Computed values

Task: estimate the PET-OMat-S+D3(BJ) (machine-learned potential) result for Bi₄Sb₂S₂Te₇ (P1).
Answer: ΔH_f -0.23 eV atom⁻¹

Q: What does PBEsol give for the (110) surface of TiMnFeAl (F-43m) (6.2 Å film) (remark: doubtful)?
A: The average nearest-neighbor distance is 2.452 angstrom, the distance between the top and bottom atomic planes of the slab is 4.303 angstrom and the minimum nearest-neighbour distance is 2.385 angstrom.